| Crystal | Space group | System | Method | Remark | Result |
|---|---|---|---|---|---|
| Ba2OBrI | C2/m | - | PBEsol | - | lowest optical phonon frequency at Γ (imaginary shown as negative) 31.17 cm⁻¹; average electronic part of the relative permittivity 3.356; polarization-averaged long-wavelength refractive index 1.832 |
| RbLiZnS2 | C2/c | (100) biaxial strain, ε_∥ = +4.5%, ε_⊥ = 0 | HSE06 | - | computed lowest direct band-gap energy E_dir 3.398 eV |
| Pt4Hg | R-3m | - | PBEsol | without LO-TO splitting | top zone-centre optical mode 185 cm⁻¹ |
| In2GaSb3 | P3m1 | - | LDA | - | DOS within ~0.2 eV of E_F 0.038 states/eV per atom |
| Cs2RbTlCl4 | I4/mmm | -1% uniaxial strain along [001] | HSE06 | - | computed lowest direct band-gap energy E_dir 4.977 eV; strain energy per atom 0.390 meV/atom; axial stress under uniaxial loading (tensile positive) -0.323 GPa |
| Cu2Ga3 | P-3m1 | uniaxial strain ∥ [0001]: +0.75% | HSE06 | - | lowest optical phonon frequency at Γ (imaginary shown as negative) 84.43 cm⁻¹ |
| RuPt2Li | P4/mmm | on the lattice of RuPt2Au | HISS | - | computed energy band gap 0.00 eV |
| Cd4BeTe5 | R3m | - | PBEsol | - | computed energy band gap 0.88 eV |